Computed values

BiGaPd6 in P4/mmm was studied in r²SCAN, where its ε′(633 nm) equals -5.0 and its ε″(633 nm) equals 43.

Within r²SCAN, MgTi4GaN2 in P-6m2 is found to have an ε′(633 nm) of 2.8 and an ε″(633 nm) of 19.

Within r²SCAN, Ir5MoMg2B2 in P4/mbm is found to have an ε′(633 nm) of 8.2 and an ε″(633 nm) of 20.

Within r²SCAN, RhScSb in Pnma is found to have an ε′(633 nm) of 7.2 and an ε″(633 nm) of 14.